[GW (G0W0 from PBE)] Al2 As1 Ga1 P2 (P3m1, No. 156), under biaxial strain of +3% in the (10-10) plane, other dimensions fixed: computed direct band gap = 1.528 eV
[GGA-PBEsol] SrAl4 (I4/mmm), -1.5% biaxial strain in the (110) plane: lattice constant a = 4.402 Å, c = 11.03 Å, density = 3.039 g/cm^3, mean distance to the closest neighbouring atom = 2.749 Å, shortest bond length from Al to its first coordination sphere = 2.557 Å, maximum first-shell bond length around aluminum = 2.652 Å; vs measured: unstrained SrAl4 (D1_3, I4/mmm): a = 4.45 Å; unstrained SrAl4 (I4/mmm): density 2.948 g/cm³ (X-ray density)
[WC] monoclinic silver carbonate, uniaxial [010] strain of -2.4%, laterally clamped (remark: doubtful): orientationally averaged effective hole mass (harmonic average) = 1.162 m_e
[r²SCAN] Mg2 O6 Sn1 Ti1 (Pmm2, No. 25): density = 3.931 g/cm^3, mean distance to the closest neighbouring atom = 1.928 Å, lattice constant a = 3.711 Å, b = 7.425 Å, c = 4.772 Å, average of the 12 shortest interatomic distances from the Mg site = 2.699 Å